First-principles data

K2NaNiF6 [I4/mmm] was studied in r²SCAN+U, where its calculated least direct gap equals 0.99 eV. Hf2CO2 [R-3m] was studied in r²SCAN+rVV10, where its net magnetic moment equals 0.00 μB per atom. Ta2O5 [Pmmm] was studied in DFT (r2SCAN), where its density equals 8.04 g/cm³, its energy above competing phases equals 340 meV/atom and its cohesive energy equals 7.05 eV/atom. Experiment gives Ta2O5 (phase not stated) a cohesive energy of 7.16 eV per atom (atomization enthalpy at 298 K, from measured heats, thermochemical cycle). Experiment gives Ta2O5 (β, orthorhombic) a density of 8.18 g/cm³. Within r²SCAN with spin-orbit coupling, trigonal Bi₂LaNa₃ [P3̄m1] is found to have a band gap with spin-orbit coupling in r2SCAN of 0.50 eV.